Calculated properties

Crystal & Space group & System & Functional & Remark & Result \\
\hline
tantalum aluminum carbide Ta$_3$AlC$_2$ & P6$_3$/mmc, hexagonal & - & r²SCAN & - & D(E) averaged from about 0.4 eV below to about 0.4 eV above E$_F$ 0.170 states/eV per atom \\
Nb-Pd compound Nb$_3$Pd & Pm$\bar{3}$n, cubic & neutral interstitial H (H$_{i}$), 32-atom cell & r2SCAN+SOC & - & D(E) averaged from about 0.4 eV below to about 0.4 eV above E$_F$ 1.019 states/eV per atom \\
Mg-Ru-Pd-Sn compound Mg$_3$RuPd$_2$Sn$_3$ & P$\bar{6}$2m, hexagonal & Bi on the Sn site (Bi$_{Sn}$), 1 in 9 & r²SCAN & - & D(E) averaged from about 0.4 eV below to about 0.4 eV above E$_F$ 0.382 states/eV per atom \\
Ti-Zn-Ga compound Ti$_6$ZnGa & P4/mmm, tetragonal & neutral Zn on the Ti site (Zn$_{Ti}$) (next to 4 Ga and 8 Ti), 32-atom cell & HSE & - & D(E) averaged from about 0.4 eV below to about 0.4 eV above E$_F$ 0.740 states/eV per atom \\
Co5Ag3 & P1 & - & r²SCAN & - & D(E) averaged from about 0.4 eV below to about 0.4 eV above E$_F$ 0.724 states/eV per atom; spin polarization near the Fermi level -64.90 %; largest local spin magnetic moment μ$_{spin}$ 1.954 μB \\
W-Rh-Al compound W$_2$RhAl$_5$ & P4/mmm, tetragonal & neutral Al vacancy (V$_{Al}$) (next to 8 Al and 4 W), 32-atom cell & r²SCAN & - & D(E) averaged from about 0.4 eV below to about 0.4 eV above E$_F$ 0.650 states/eV per atom \\
palladium nickel germanide Pd$_2$Ni$_{12}$Ge$_7$ & P$\bar{6}$, hexagonal & neutral Ge vacancy (V$_{Ge}$) (site 3 of 3), 42-atom cell & GGA-PBEsol & - & D(E) averaged from about 0.4 eV below to about 0.4 eV above E$_F$ 0.638 states/eV per atom \\
Ti3C2Si & P63/mmc & - & r2SCAN+D3(BJ) & - & D(E) averaged from about 0.4 eV below to about 0.4 eV above E$_F$ 0.292 states/eV per atom \\
Ta-Co compound TaCo$_2$ & Fd$\bar{3}$m, cubic & Mo on the Ta site (Mo$_{Ta}$), 1 in 8 & HSE12 & doubtful: the cells may be in different spin or electronic states, so their differences needn't come from the stated change & D(E) averaged from about 0.4 eV below to about 0.4 eV above E$_F$ 0.385 states/eV per atom; spin polarization near the Fermi level 31.15 %; net spin magnetic moment per cell 34.81 μB; largest local spin magnetic moment μ$_{spin}$ 2.222 μB \\
Nb$_2$SSe$_3$ & P$\bar{6}$m2, hexagonal & - & r²SCAN & - & D(E) averaged from about 0.4 eV below to about 0.4 eV above E$_F$ 0.709 states/eV per atom \\
Nb-Mo-Fe compound NbMo$_3$Fe$_8$ & P3m1, trigonal & Ni on the Fe site (Ni$_{Fe}$) (site 4 of 4), 1 in 24 & HSE & - & D(E) averaged from about 0.4 eV below to about 0.4 eV above E$_F$ 0.425 states/eV per atom; spin polarization near the Fermi level 8.07 %; net spin magnetic moment per cell 65.56 μB; largest local spin magnetic moment μ$_{spin}$ 3.005 μB \\
W-Pt-Pd compound WPt$_{14}$Pd & P4/mmm, tetragonal & - & r2SCAN-L & - & D(E) averaged from about 0.4 eV below to about 0.4 eV above E$_F$ 1.210 states/eV per atom \\
Zr-Zn-Sn compound Zr$_5$ZnSn$_3$ & P6$_3$/mcm, hexagonal & - & r2SCAN+SOC & - & D(E) averaged from about 0.4 eV below to about 0.4 eV above E$_F$ 0.685 states/eV per atom \\
Ti-V-Nb-Cr compound TiV$_2$Nb$_2$Cr$_2$ & C2/m, monoclinic & - & HSE & - & D(E) averaged from about 0.4 eV below to about 0.4 eV above E$_F$ 0.752 states/eV per atom; excess enthalpy over a mechanical mixture of C2/m Ti$_3$Nb$_2$Cr$_2$ and C2/m V$_3$Nb$_2$Cr$_2$ -19.05 meV per atom \\
Sc-Rh-Zn-Ga compound Sc$_4$RhZnGa$_2$ & R$\bar{3}$m, rhombohedral & - & HSE & - & D(E) averaged from about 0.4 eV below to about 0.4 eV above E$_F$ 0.380 states/eV per atom \\
Sr3PtIn3Sn2 & P31m & neutral Sn vacancy, 27-atom cell & WC & - & D(E) averaged from about 0.4 eV below to about 0.4 eV above E$_F$ 0.442 states/eV per atom \\
CoSi4 & I4/mmm & Pd substituting for Co, 1 in 5 & r2SCAN+rVV10 & - & D(E) averaged from about 0.4 eV below to about 0.4 eV above E$_F$ 0.250 states/eV per atom \\
Lu-Y-Fe compound LuY$_2$Fe$_9$ & R$\bar{3}$m, rhombohedral & - & N12 & - & D(E) averaged from about 0.4 eV below to about 0.4 eV above E$_F$ 1.131 states/eV per atom; spin polarization near the Fermi level -21.67 %; largest local spin magnetic moment μ$_{spin}$ 2.156 μB \\
strontium gold arsenide SrAuAs & P$\bar{6}$m2, hexagonal & neutral native As interstitial (As$_{i}$), 36-atom cell & SOGGA & - & D(E) averaged from about 0.4 eV below to about 0.4 eV above E$_F$ 0.174 states/eV per atom \\
lanthanum tin iodide La$_5$Sn$_3$I & P6$_3$/mcm, hexagonal & Te on the I site (Te$_{I}$), 1 in 4 & r²SCAN & - & D(E) averaged from about 0.4 eV below to about 0.4 eV above E$_F$ 0.773 states/eV per atom \\
La-Y-Ni-Zn compound LaY$_2$Ni$_4$Zn$_2$ & C2/m, monoclinic & - & r²SCAN & - & D(E) averaged from about 0.4 eV below to about 0.4 eV above E$_F$ 0.658 states/eV per atom \\
Zr2PdNi3Al2 & P3m1 & Ge substituting for Al (next to 3 Ni and 3 Pd), 1 in 8 & HSE & - & D(E) averaged from about 0.4 eV below to about 0.4 eV above E$_F$ 0.435 states/eV per atom \\
Ti-Nb compound Ti$_3$Nb$_{13}$ & Amm2, orthorhombic & Mo on the Ti site (Mo$_{Ti}$) (next to 12 Nb and 2 Ti), 1 in 6 & HSE & - & D(E) averaged from about 0.4 eV below to about 0.4 eV above E$_F$ 1.149 states/eV per atom \\
scandium titanium zinc nitride Sc$_2$TiZnN & P4/mmm, tetragonal & - & BLYP & - & D(E) averaged from about 0.4 eV below to about 0.4 eV above E$_F$ 0.628 states/eV per atom \\
lanthanum iron ruthenium germanide LaFeRuGe$_2$ & I$\bar{4}$m2, tetragonal & neutral Ge vacancy (V$_{Ge}$), 25-atom cell & GGA-PBEsol & doubtful & D(E) averaged from about 0.4 eV below to about 0.4 eV above E$_F$ 0.777 states/eV per atom; spin polarization near the Fermi level -10.15 %; net spin magnetic moment per cell 2.223 μB; largest local spin magnetic moment μ$_{spin}$ 1.747 μB \\
La-Cu-Al compound La$_3$Cu$_4$Al$_4$ & I$\bar{4}$2m, tetragonal & - & HSE12 & - & D(E) averaged from about 0.4 eV below to about 0.4 eV above E$_F$ 0.393 states/eV per atom \\
strontium yttrium sulfide Sr$_2$YS$_3$ & P$\bar{3}$m1, trigonal & neutral interstitial Xe (Xe$_{i}$), 24-atom cell & GGA-PBEsol & - & D(E) averaged from about 0.4 eV below to about 0.4 eV above E$_F$ 0.241 states/eV per atom \\
tantalum niobium tungsten carbide Ta$_6$NbWC$_8$ & Immm, orthorhombic & - & revTPSS & - & D(E) averaged from about 0.4 eV below to about 0.4 eV above E$_F$ 0.333 states/eV per atom \\
copper manganese telluride CuMnTe$_2$ & P$\bar{4}$m2, tetragonal & Cd on the Mn site (Cd$_{Mn}$), 25% Cd & MS-B86bl & - & D(E) averaged from about 0.4 eV below to about 0.4 eV above E$_F$ 0.549 states/eV per atom; spin polarization near the Fermi level 34.01 %; largest local spin magnetic moment μ$_{spin}$ 4.202 μB \\
palladium platinum antimonide PdPtSb$_2$ & P$\bar{3}$m1, trigonal & Si on the Sb site (Si$_{Sb}$), 1 in 18 & HISS & - & D(E) averaged from about 0.4 eV below to about 0.4 eV above E$_F$ 0.325 states/eV per atom \\
thallium iron sulfide Tl$_2$Fe$_3$S$_4$ & Ibam, orthorhombic & Zn on the Tl site (Zn$_{Tl}$), 12.5% Zn & SCAN+rVV10 & - & D(E) averaged from about 0.4 eV below to about 0.4 eV above E$_F$ 0.652 states/eV per atom \\
Ru-Sn compound RuSn$_2$ & I4/mcm, tetragonal & Fe on the Ru site (Fe$_{Ru}$), 12.5% Fe & HISS & - & D(E) averaged from about 0.4 eV below to about 0.4 eV above E$_F$ 0.235 states/eV per atom; spin polarization near the Fermi level 3.12 %; net spin magnetic moment per cell 7.201 μB; largest local spin magnetic moment μ$_{spin}$ 3.013 μB \\